Relaxed structures from a DFT study of Zn on Ga's site next to interstitial Li in GaN (P63mc)

They can include metastable forms and reference structures, such as a clean host or a free molecule. Learned potentials proposed many of the starting structures, and made any amorphous part.

A periodic cell (Ga77LiN78Zn), relaxed in HSE06:
157
Lattice="11.1469 -2.7582 5.178 -1.5924 -8.2745 10.356 6.3697 -5.5163 -10.356" pbc="T T T"
N 7.958 -6.435 -8.402
Ga 6.367 -7.34 -7.751
N 6.369 -7.352 -5.804
N 9.555 -7.355 -5.817
N 12.738 -7.352 -5.814
N 4.784 -4.598 -5.825
Ga 6.369 -9.195 -5.178
Ga 9.558 -9.192 -5.174
Ga 4.775 -6.434 -5.18
Ga 7.964 -6.437 -5.175
Ga 11.147 -6.434 -5.178
N 3.249 -3.652 -3.252
N 6.37 -9.197 -3.228
N 9.557 -9.191 -3.223
N 12.738 -9.192 -3.227
N 15.921 -9.193 -3.225
N 4.774 -6.434 -3.229
N 7.963 -6.437 -3.224
N 11.146 -6.435 -3.226
N 6.383 -3.674 -3.233
Ga 4.78 -10.115 -2.59
Ga 7.965 -10.109 -2.587
Ga 11.148 -10.111 -2.589
Ga 14.329 -10.114 -2.592
Ga 6.367 -7.359 -2.598
Ga 9.555 -7.354 -2.578
Ga 12.738 -7.355 -2.591
Ga 15.924 -7.353 -2.598
Ga 4.807 -4.598 -2.592
Ga 7.968 -4.596 -2.595
N 6.359 -7.36 -0.654
N 7.956 -4.583 -0.651
N 6.372 -12.866 -0.636
N 4.78 -10.114 -0.638
N 7.964 -10.11 -0.637
N 11.151 -10.12 -0.635
N 14.332 -10.115 -0.636
N 3.193 -7.363 -0.637
N 9.551 -7.351 -0.627
N 12.747 -7.355 -0.637
N 4.768 -4.598 -0.64
N 11.147 -4.597 -0.639
N 3.176 -1.846 -0.641
Ga 4.778 -11.951 -0.003
Ga 11.148 -11.971 -0.027
Ga 14.331 -11.954 -0.002
Ga 7.962 -11.945 0.001
Ga 3.191 -9.201 0
Ga 6.373 -9.191 -0.001
Ga 9.557 -9.193 0.019
Ga 12.739 -9.195 -0.006
Ga 4.783 -6.438 0.001
Ga 7.94 -6.423 -0.014
Ga 11.149 -6.436 0.019
Ga 14.346 -6.427 -0.029
Ga 3.169 -3.686 -0.011
Ga 6.364 -3.674 0
Ga 9.552 -3.686 0.004
Ga 1.593 -0.908 0.001
N 9.542 -14.717 1.948
N 4.776 -11.951 1.95
N 11.156 -12.022 1.928
N 7.834 -6.364 1.899
N 3.17 -3.682 1.942
N 6.348 -3.655 1.95
N 7.957 -11.956 1.953
N 14.332 -11.953 1.953
N 3.184 -9.194 1.951
N 6.372 -9.192 1.952
N 9.58 -9.25 1.955
N 12.733 -9.192 1.961
N 1.582 -6.438 1.966
N 4.744 -6.434 1.951
N 11.209 -6.431 1.955
N 9.556 -3.688 1.956
Ga 11.143 -10.216 2.507
Zn 9.432 -7.284 2.491
Ga 12.827 -7.302 2.507
Ga 6.368 -12.87 2.586
Ga 9.538 -12.887 2.582
Ga 12.756 -12.897 2.587
Ga 4.782 -10.112 2.584
Ga 7.978 -10.105 2.586
Ga 14.332 -10.114 2.588
Ga 3.178 -7.359 2.599
Ga 6.348 -7.345 2.581
Ga 1.592 -4.597 2.603
Ga 4.77 -4.595 2.582
Ga 7.94 -4.586 2.58
Ga 11.151 -4.617 2.589
Ga 3.177 -1.844 2.586
Ga 6.361 -1.833 2.588
Li 11.064 -8.227 3.702
N 14.328 -15.622 4.542
N 6.368 -12.876 4.539
N 9.556 -12.865 4.536
N 12.736 -12.862 4.539
N 1.59 -10.105 4.533
N 4.772 -10.113 4.537
N 7.943 -10.123 4.546
N 11.14 -10.076 4.514
N 3.186 -7.353 4.547
N 6.372 -7.355 4.54
N 12.703 -7.371 4.515
N 1.595 -4.597 4.549
N 4.776 -4.595 4.537
N 7.962 -4.598 4.539
N 11.146 -4.576 4.549
N 9.585 -7.372 4.599
Ga 12.734 -14.706 5.176
Ga 4.78 -11.951 5.172
Ga 7.956 -11.959 5.176
Ga 11.144 -11.937 5.166
Ga 3.183 -9.192 5.174
Ga 6.358 -9.192 5.174
Ga 9.491 -9.212 5.236
Ga 12.778 -9.22 5.213
Ga 1.593 -6.435 5.184
Ga 4.783 -6.432 5.176
Ga 7.981 -6.446 5.165
Ga 11.131 -6.373 5.237
Ga 6.37 -3.68 5.174
Ga 9.545 -3.668 5.175
N 12.737 -14.707 7.129
N 7.967 -11.954 7.127
N 11.145 -11.946 7.119
N 3.191 -9.186 7.126
N 6.37 -9.195 7.129
N 1.593 -6.431 7.133
N 4.779 -6.433 7.131
N 7.961 -6.434 7.13
N 9.544 -9.205 7.166
N 11.15 -6.425 7.167
Ga 9.556 -12.872 7.767
Ga 12.737 -12.867 7.758
Ga 1.6 -10.094 7.762
Ga 4.778 -10.111 7.764
Ga 7.949 -10.124 7.783
Ga 11.14 -10.119 7.782
Ga 0.001 -7.351 7.767
Ga 6.373 -7.355 7.76
Ga 9.547 -7.353 7.772
Ga 3.185 -7.35 7.761
N 4.772 -10.111 9.716
N 7.959 -10.119 9.73
N 11.148 -10.113 9.728
N 3.178 -7.361 9.713
N 6.376 -7.364 9.713
N 9.554 -7.357 9.724
Ga 11.142 -11.954 10.362
Ga 3.178 -9.199 10.352
Ga 6.367 -9.2 10.356
Ga 9.552 -9.196 10.359
N 11.151 -11.945 12.313
N 6.373 -9.209 12.309
N 9.553 -9.195 12.311
Ga 7.966 -10.126 12.943

A periodic cell (Ga77LiN78Zn), relaxed in DD-r2SCAN (18.4% exact exchange):
157
Lattice="11.0986 -2.7462 5.1569 -1.5855 -8.2385 10.3138 6.342 -5.4924 -10.3138" pbc="T T T"
N 7.924 -6.407 -8.368
Ga 6.34 -7.309 -7.72
N 6.341 -7.321 -5.781
N 9.514 -7.323 -5.793
N 12.682 -7.32 -5.79
N 4.764 -4.578 -5.801
Ga 6.341 -9.156 -5.156
Ga 9.516 -9.152 -5.152
Ga 4.754 -6.406 -5.159
Ga 7.929 -6.41 -5.153
Ga 11.098 -6.406 -5.156
N 6.342 -9.157 -3.215
N 9.515 -9.151 -3.209
N 12.683 -9.152 -3.214
N 15.852 -9.153 -3.212
N 4.753 -6.406 -3.215
N 7.929 -6.409 -3.211
N 11.098 -6.407 -3.212
N 6.356 -3.658 -3.22
N 3.236 -3.636 -3.238
Ga 4.76 -10.071 -2.579
Ga 7.93 -10.065 -2.575
Ga 11.099 -10.067 -2.577
Ga 14.267 -10.07 -2.581
Ga 6.34 -7.327 -2.587
Ga 9.514 -7.322 -2.567
Ga 12.682 -7.323 -2.579
Ga 15.855 -7.321 -2.586
Ga 4.787 -4.579 -2.58
Ga 7.934 -4.576 -2.584
N 6.331 -7.328 -0.651
N 6.344 -12.81 -0.633
N 4.759 -10.071 -0.635
N 7.93 -10.066 -0.634
N 11.102 -10.077 -0.632
N 14.27 -10.071 -0.633
N 3.179 -7.331 -0.634
N 9.509 -7.319 -0.624
N 12.691 -7.324 -0.634
N 4.748 -4.578 -0.637
N 7.921 -4.563 -0.648
N 11.099 -4.577 -0.636
N 3.162 -1.838 -0.638
Ga 4.757 -11.9 -0.002
Ga 7.928 -11.893 0.001
Ga 11.099 -11.919 -0.027
Ga 14.269 -11.902 -0.001
Ga 3.177 -9.161 0
Ga 6.346 -9.152 0
Ga 9.516 -9.153 0.021
Ga 12.684 -9.155 -0.005
Ga 4.762 -6.41 0.002
Ga 7.905 -6.395 -0.014
Ga 11.1 -6.409 0.02
Ga 14.284 -6.4 -0.028
Ga 3.155 -3.67 -0.01
Ga 6.337 -3.658 0.001
Ga 9.511 -3.67 0.005
Ga 1.586 -0.905 0.001
N 9.5 -14.653 1.94
N 11.108 -11.971 1.92
N 4.756 -11.899 1.942
N 7.922 -11.904 1.945
N 14.27 -11.901 1.945
N 3.17 -9.154 1.943
N 6.344 -9.152 1.945
N 9.539 -9.209 1.948
N 4.723 -6.406 1.943
N 11.16 -6.405 1.948
N 7.799 -6.336 1.891
N 3.157 -3.666 1.934
N 9.515 -3.673 1.948
N 6.32 -3.639 1.942
N 12.677 -9.152 1.954
N 1.575 -6.41 1.958
Ga 11.095 -10.174 2.498
Zn 9.388 -7.251 2.482
Ga 12.773 -7.27 2.498
Ga 6.341 -12.814 2.577
Ga 9.497 -12.831 2.573
Ga 12.701 -12.842 2.577
Ga 4.761 -10.068 2.574
Ga 7.943 -10.061 2.576
Ga 14.27 -10.071 2.578
Ga 3.164 -7.327 2.589
Ga 6.32 -7.313 2.572
Ga 1.585 -4.577 2.593
Ga 4.749 -4.576 2.572
Ga 7.906 -4.565 2.571
Ga 11.102 -4.597 2.58
Ga 3.163 -1.836 2.576
Ga 6.333 -1.825 2.579
Li 11.014 -8.191 3.676
N 14.266 -15.555 4.523
N 6.341 -12.82 4.521
N 9.515 -12.81 4.518
N 12.681 -12.807 4.521
N 1.583 -10.061 4.514
N 4.751 -10.07 4.519
N 7.909 -10.079 4.528
N 11.092 -10.033 4.496
N 3.172 -7.321 4.529
N 6.344 -7.323 4.522
N 12.649 -7.339 4.496
N 1.588 -4.577 4.531
N 4.755 -4.575 4.519
N 7.928 -4.578 4.521
N 11.097 -4.556 4.531
N 9.542 -7.34 4.579
Ga 11.095 -11.885 5.146
Ga 7.946 -6.418 5.145
Ga 12.679 -14.642 5.156
Ga 4.759 -11.9 5.151
Ga 7.922 -11.907 5.156
Ga 3.169 -9.152 5.154
Ga 6.331 -9.152 5.154
Ga 9.451 -9.172 5.214
Ga 12.722 -9.179 5.191
Ga 1.586 -6.407 5.164
Ga 4.762 -6.405 5.156
Ga 11.083 -6.347 5.215
Ga 6.342 -3.664 5.154
Ga 9.504 -3.653 5.155
N 12.682 -14.644 7.1
N 7.932 -11.902 7.098
N 11.097 -11.894 7.09
N 6.342 -9.155 7.1
N 9.503 -9.165 7.136
N 3.177 -9.146 7.097
N 1.586 -6.403 7.104
N 4.758 -6.405 7.102
N 7.927 -6.406 7.101
N 11.101 -6.398 7.137
Ga 9.515 -12.817 7.736
Ga 12.682 -12.812 7.727
Ga 4.757 -10.067 7.733
Ga 1.594 -10.05 7.731
Ga 0.001 -7.32 7.736
Ga 3.171 -7.318 7.73
Ga 6.346 -7.324 7.728
Ga 9.506 -7.321 7.741
Ga 7.915 -10.08 7.752
Ga 11.092 -10.075 7.751
N 4.751 -10.067 9.676
N 7.925 -10.075 9.69
N 11.099 -10.07 9.689
N 3.164 -7.329 9.674
N 6.348 -7.332 9.673
N 9.513 -7.325 9.685
Ga 11.094 -11.902 10.32
Ga 3.164 -9.16 10.311
Ga 6.339 -9.161 10.315
Ga 9.51 -9.156 10.317
N 11.102 -11.893 12.263
N 6.346 -9.17 12.259
N 9.512 -9.155 12.261
Ga 7.932 -10.083 12.891

A periodic cell (Ga77LiN78Zn), relaxed in r2SCAN:
157
Lattice="11.1433 -2.7573 5.1844 -1.5919 -8.2718 10.3687 6.3676 -5.5145 -10.3687" pbc="T T T"
N 7.955 -6.433 -8.413
Ga 6.365 -7.338 -7.759
N 6.367 -7.35 -5.812
N 9.552 -7.352 -5.825
N 12.733 -7.35 -5.822
N 4.783 -4.597 -5.833
Ga 6.367 -9.193 -5.183
Ga 9.555 -9.189 -5.179
Ga 4.773 -6.432 -5.185
Ga 7.961 -6.435 -5.18
Ga 11.143 -6.432 -5.183
N 3.249 -3.65 -3.257
N 6.368 -9.194 -3.233
N 9.554 -9.188 -3.227
N 12.734 -9.189 -3.232
N 15.916 -9.19 -3.23
N 4.772 -6.432 -3.233
N 7.96 -6.435 -3.229
N 11.142 -6.433 -3.231
N 6.381 -3.673 -3.238
Ga 4.779 -10.112 -2.592
Ga 7.962 -10.106 -2.588
Ga 11.144 -10.108 -2.59
Ga 14.324 -10.111 -2.594
Ga 6.365 -7.357 -2.599
Ga 9.552 -7.352 -2.58
Ga 12.733 -7.352 -2.592
Ga 15.919 -7.351 -2.599
Ga 4.806 -4.597 -2.593
Ga 7.966 -4.594 -2.596
N 6.357 -7.358 -0.655
N 7.954 -4.582 -0.652
N 6.37 -12.862 -0.638
N 4.778 -10.111 -0.639
N 7.962 -10.106 -0.639
N 11.147 -10.117 -0.637
N 14.328 -10.112 -0.637
N 3.192 -7.361 -0.639
N 12.742 -7.353 -0.639
N 9.548 -7.348 -0.629
N 4.767 -4.597 -0.642
N 11.144 -4.596 -0.64
N 3.175 -1.845 -0.643
Ga 11.144 -11.967 -0.026
Ga 14.327 -11.95 0
Ga 4.776 -11.948 -0.001
Ga 7.96 -11.941 0.002
Ga 3.19 -9.199 0.001
Ga 6.371 -9.189 0.001
Ga 9.554 -9.189 0.022
Ga 12.735 -9.192 -0.005
Ga 4.781 -6.436 0.003
Ga 7.938 -6.421 -0.012
Ga 11.145 -6.435 0.021
Ga 14.341 -6.426 -0.028
Ga 3.167 -3.685 -0.009
Ga 6.362 -3.673 0.002
Ga 9.549 -3.685 0.006
Ga 1.593 -0.908 0.002
N 9.539 -14.712 1.95
N 11.153 -12.02 1.929
N 7.833 -6.363 1.901
N 3.17 -3.681 1.944
N 7.954 -11.952 1.955
N 4.775 -11.947 1.951
N 14.327 -11.95 1.954
N 3.183 -9.191 1.953
N 6.37 -9.189 1.954
N 9.577 -9.242 1.958
N 12.729 -9.189 1.963
N 1.581 -6.436 1.968
N 4.743 -6.432 1.952
N 11.201 -6.432 1.958
N 6.346 -3.655 1.951
N 9.553 -3.688 1.957
Ga 11.139 -10.215 2.511
Zn 9.425 -7.28 2.496
Ga 12.824 -7.299 2.511
Ga 6.366 -12.866 2.591
Ga 9.535 -12.883 2.587
Ga 12.753 -12.893 2.592
Ga 4.78 -10.109 2.589
Ga 7.976 -10.101 2.59
Ga 14.327 -10.111 2.593
Ga 3.177 -7.357 2.603
Ga 6.347 -7.343 2.586
Ga 1.592 -4.595 2.607
Ga 4.769 -4.594 2.587
Ga 7.938 -4.584 2.585
Ga 11.147 -4.617 2.594
Ga 3.176 -1.844 2.591
Ga 6.359 -1.833 2.593
Li 11.06 -8.224 3.702
N 14.324 -15.617 4.546
N 6.367 -12.872 4.544
N 9.553 -12.861 4.541
N 12.732 -12.859 4.544
N 1.589 -10.101 4.537
N 4.77 -10.11 4.542
N 11.136 -10.074 4.519
N 6.37 -7.352 4.545
N 12.7 -7.368 4.52
N 4.774 -4.593 4.542
N 7.96 -4.597 4.544
N 7.941 -10.12 4.55
N 3.185 -7.35 4.552
N 9.58 -7.369 4.6
N 1.595 -4.595 4.554
N 11.142 -4.574 4.553
Ga 12.73 -14.701 5.184
Ga 7.954 -11.955 5.184
Ga 4.779 -11.948 5.18
Ga 11.14 -11.933 5.174
Ga 3.182 -9.189 5.182
Ga 6.356 -9.189 5.182
Ga 9.488 -9.209 5.243
Ga 12.774 -9.217 5.221
Ga 1.592 -6.433 5.192
Ga 4.781 -6.431 5.184
Ga 7.979 -6.444 5.173
Ga 11.127 -6.371 5.245
Ga 6.368 -3.679 5.182
Ga 9.542 -3.668 5.184
N 12.733 -14.703 7.137
N 7.964 -11.95 7.135
N 11.141 -11.942 7.127
N 3.19 -9.183 7.134
N 6.368 -9.192 7.137
N 1.592 -6.429 7.141
N 4.778 -6.431 7.138
N 7.959 -6.432 7.138
N 9.541 -9.202 7.174
N 11.146 -6.424 7.175
Ga 9.553 -12.868 7.778
Ga 12.733 -12.863 7.769
Ga 1.6 -10.09 7.773
Ga 4.776 -10.108 7.775
Ga 7.946 -10.121 7.794
Ga 11.137 -10.116 7.793
Ga 6.371 -7.353 7.771
Ga 9.544 -7.35 7.784
Ga 0.001 -7.35 7.778
Ga 3.184 -7.348 7.772
N 4.77 -10.108 9.727
N 7.957 -10.116 9.741
N 11.144 -10.111 9.74
N 3.176 -7.359 9.724
N 6.374 -7.362 9.724
N 9.551 -7.355 9.736
Ga 11.138 -11.951 10.376
Ga 3.177 -9.196 10.366
Ga 6.365 -9.198 10.371
Ga 9.548 -9.193 10.373
N 11.146 -11.942 12.327
N 6.371 -9.207 12.323
N 9.55 -9.192 12.325
Ga 7.964 -10.124 12.961
